Calculated properties

compound & space group & system & functional & result & expt. \\
\hline
CdSnO3 & R32 & - & MACE-MPA-0+D3(BJ) (machine-learned potential) & min. optical phonon freq. at Γ (imag. as negative) 80.17 cm⁻¹ & - \\
LaBi$_{2}$FeO$_{6}$ & R3, #146 & - & PET-OMat-S (machine-learned potential) & min. optical phonon freq. at Γ (imag. as negative) 75.56 cm⁻¹ & - \\
cubic BaZrO3 & Pm-3m & at 3 GPa & DFT-PBE & min. optical phonon freq. at Γ (imag. as negative) 93.80 cm⁻¹; ε$_{∞}$ (isotropic average) 4.866; polarization-averaged long-wavelength refractive index 2.206; Δn (n$_{e}$ − n$_{o}$) 0.000 & BaZrO3 (Pm-3m) at ambient pressure: electronic permittivity 4 \\
2H-SnS$_{2}$ & P$\bar{3}$m1, #164 & [11$\bar{2}$0]–[0001] shear strain: +2.25% & PBE+D3(BJ) & min. optical phonon freq. at Γ (imag. as negative) 198.9 cm⁻¹ & - \\